Computed values

crystal, system, functional, remark, result
the aqueous cleavage of the Ge-O bond of Ge(OH)F2-OSiH3 (a cluster model of SiGe's oxide) by HF2⁻, "3 further explicit waters, etchant at 1 mol/L, associative path", PBE0-D3(BJ)/SMD//B3LYP-D4, this method missed its lab check, "Gibbs energy barrier at 25 °C (largest rise from the reactants or any minimum reached first, even off the path) 41.5 kJ/mol; log10 of the Eyring rate per bond in s⁻¹ (25 °C, 1 mol/L of etchant) 5.5"
the aqueous oxidation of the Si-H bond of Si(SiH3)(OH)2-H (a cluster model of silicon) by H2O2 with F⁻, "3 further explicit waters, etchant at 1 mol/L, its parts already together, multistep oxidation", ωB97M-V/C-PCM//B3LYP-D4, "this method missed its lab check; probably too high, as this functional overestimates saddles with a long O-O bond", "Gibbs energy barrier at 25 °C (largest rise from the reactants or any minimum reached first) 98.7 kJ/mol; log10 of the Eyring rate per bond in s⁻¹ (25 °C, 1 mol/L of preassociated etchant) -4.5"
the aqueous cleavage of the Si-Ge bond of SiF3-Ge(GeH3)3 (a cluster model of SiGe) by OH⁻, "3 further explicit waters, etchant at 1 mol/L, associative path", ωB97M-V/SMD//B3LYP-D4, "this method missed its lab check; rough, as its top isn't a saddle; ωB97M-V's barriers for Ge and SiGe are far above those from measured etch rates", "Gibbs energy barrier at 25 °C (largest rise from the reactants or any minimum reached first) 37.4 kJ/mol; log10 of the Eyring rate per bond in s⁻¹ (25 °C, 1 mol/L of etchant) 6.2; log10 of the second-order Eyring rate constant per bond in L mol⁻¹ s⁻¹ (25 °C, dilute limit) 6.2"
the aqueous cleavage of the Ge-H bond of Ge(GeH3)3-H (a cluster model of germanium) by water (helped by H3PO4), "3 further explicit waters, etchant at 1 mol/L, direct path with no adduct", r2SCAN-D4/SMD//B3LYP-D4, this method missed its lab check; ωB97M-V's barriers for Ge and SiGe are far above those from measured etch rates, "Gibbs energy barrier at 25 °C (largest rise from the reactants or any minimum reached first) 142.9 kJ/mol; log10 of the Eyring rate per bond in s⁻¹ (25 °C, 1 mol/L of etchant) -12.2"
aqueous-phase acidic hydrolysis of the silicon–nitrogen bond by H3O⁺ in silicon nitride modeled as the Si(NH2)2(OH)-NHSiH3 cluster, "1 further explicit water, etchant at 1 M, a competing associative pathway, the lowest found being a different one", ωB97M-V/SMD//B3LYP-D4, this method missed its lab check; with so few waters the barrier may be far off; ωB97M-V's Si-N barriers are far below those from measured etch rates, Gibbs energy barrier at 25 °C (largest rise from the reactants or any minimum reached first) 104.5 kJ/mol
Sc-N bond breaking by HCl(aq) in ScN modeled as a ScCl2(H2O)-NHSc(OH)2(H2O) cluster, "route starting with metal binding of the new group, in 1 M pre-associated etchant with 3 extra explicit solvent waters", ωB97M-V/C-PCM//B3LYP-D4, "this method missed its lab check; the metal has fewer neighbors than in many solids, so may react far more easily than its film; the metal may hold too few waters; ωB97M-V's barriers on metals are below measured ones; forms with a further bridge, which can be much lower, were left out", "Gibbs energy barrier at 25 °C (largest rise from the reactants or any minimum reached first) 83.7 kJ/mol; log10 of the Eyring rate per bond in s⁻¹ (25 °C, 1 mol/L of preassociated etchant) -1.9"
the aqueous cleavage of the Mo-O bond of MoO2(OH)-OMoO2OH (a cluster model of MoO3) by Cl⁻, "3 further explicit waters, etchant at 1 mol/L, an alternative to the lowest path found, a path on which the metal first binds the new group", PBE0-D3(BJ)/SMD//B3LYP-D4, "this method missed its lab check; the metal has fewer neighbors than in many solids, so may react far more easily than its film; the metal may hold too few waters; ωB97M-V's barriers on metals are below measured ones; forms with a further bridge, which can be much lower, were left out", Gibbs energy barrier at 25 °C (largest rise from the reactants or any minimum reached first) 36.5 kJ/mol
H3PO4-assisted hydrolysis of the Si–N bond in the silicon nitride cluster model Si(NH2)F2-N(SiH3)2 in aqueous solution, "explicit solvation by 3 further H2O, 1 mol dm⁻³ etchant, associative mechanism as an alternative to the lowest route found", ωB97M-V/SMD//B3LYP-D4, this method missed its lab check; ωB97M-V's Si-N barriers are far below those from measured etch rates, Gibbs energy barrier at 25 °C (largest rise from the reactants or any minimum reached first) 54.6 kJ/mol
the aqueous cleavage of the Si-C bond of Si(OH)F2-CH3 (a cluster model of a low-k organosilicate) by two HF, "3 further explicit waters, etchant at 1 mol/L, its parts already together, a second alternative to the lowest path found, associative path", ωB97M-V/SMD//B3LYP-D4, this method missed its lab check, Gibbs energy barrier at 25 °C (largest rise from the reactants or any minimum reached first) 149.1 kJ/mol
"edge-site Si(OH)2-Si bond of a Si10 cluster model of H-terminated Si(100), oxidized in water by a H2O2 + NH3 mixture", "1 mol dm⁻³ preassociated etchant, 3 further water molecules treated explicitly, oxidation in more than one elementary step", PBE0-D3(BJ)/SMD//B3LYP-D4, this method missed its lab check, "Gibbs energy barrier at 25 °C (largest rise from the reactants or any minimum reached first) 45.7 kJ/mol; log10 of the Eyring rate per bond in s⁻¹ (25 °C, 1 mol/L of preassociated etchant) 4.8"
acid hydrolysis of the Mo–O bond in the MoO3 cluster model MoO2(OH)-OMoO2OH by aqueous H3O⁺, "2 additional explicit water molecules, 1 M etchant, hydrolysis", PBE0-D3(BJ)/SMD//B3LYP-D4, "this method missed its lab check; the metal has fewer neighbors than in many solids, so may react far more easily than its film; the metal may hold too few waters; ωB97M-V's barriers on metals are below measured ones; forms with a further bridge, which can be much lower, were left out", "Gibbs energy barrier at 25 °C (largest rise from the reactants or any minimum reached first) 63.6 kJ/mol; log10 of the Eyring rate per bond in s⁻¹ (25 °C, 1 mol/L of etchant) 1.7"
Si–Si bond cleavage in the silicon cluster model SiH3-SiH3 by HF in water, "plus 4 explicit H2O, etchant conc. 1 M, proceeding associatively", DLPNO-CCSD(T)/CBS//B3LYP-D4 plus ωB97M-V/SMD solvation, this method missed its lab check; a structure keeps a stray imaginary mode, "Gibbs energy barrier at 25 °C (largest rise from the reactants or any minimum reached first) 109.3 kJ/mol; log10 of the Eyring rate per bond in s⁻¹ (25 °C, 1 mol/L of etchant) -6.4"
Al-O bond breaking by HCl(aq) in Al2O3 modeled as an Al(OH)2(H2O)-OAl(OH)2(H2O) cluster, "route starting with metal binding of the new group, in 1 M pre-associated etchant with 3 extra explicit solvent waters", DLPNO-CCSD(T)/CBS//B3LYP-D4 plus ωB97M-V/SMD solvation, "this method missed its lab check; the vibrations don't confirm a saddle; the metal has fewer neighbors than in many solids, so may react far more easily than its film; the metal may hold too few waters; ωB97M-V's barriers on metals are below measured ones; forms with a further bridge, which can be much lower, were left out", "Gibbs energy barrier at 25 °C (largest rise from the reactants or any minimum reached first) 52.8 kJ/mol; log10 of the Eyring rate per bond in s⁻¹ (25 °C, 1 mol/L of preassociated etchant) 3.5"
"aqueous cleavage of the Si-C bond of SiF3-CH2F (a cluster model of a low-k film, as made or after a plasma) by F⁻", "explicit solvation by 3 further H2O, 1 mol dm⁻³ etchant, associative mechanism as an alternative to the lowest route found", r2SCAN-D4/SMD//B3LYP-D4, "this method missed its lab check; rough, as a constrained structure stands in for a saddle", Gibbs energy barrier at 25 °C (largest rise from the reactants or any minimum reached first) 112.8 kJ/mol
the aqueous cleavage of the Si-Si bond of Si(OH)3-SiF3 (a cluster model of silicon) by water, "3 further explicit waters, in pure water, associative path", r2SCAN-D4/SMD//B3LYP-D4, this method missed its lab check, "Gibbs energy barrier at 25 °C (largest rise from the reactants or any minimum reached first) 60.6 kJ/mol; log10 of the Eyring rate per bond in s⁻¹ (25 °C, in pure water) 2.2"
"aqueous oxidation of the Si-H bond of Si(OH)-H on an edge of a ten-atom cage cut from silicon and capped with H, as on a (100) face (a cluster model of silicon) by peracetic acid with HF", "1 mol dm⁻³ preassociated etchant, 3 further water molecules treated explicitly, oxidation in more than one elementary step", LC-ωPBE-D3(BJ)/SMD//B3LYP-D4, this method missed its lab check, "Gibbs energy barrier at 25 °C (largest rise from the reactants or any minimum reached first) 113.4 kJ/mol; log10 of the Eyring rate per bond in s⁻¹ (25 °C, 1 mol/L of preassociated etchant) -7.1"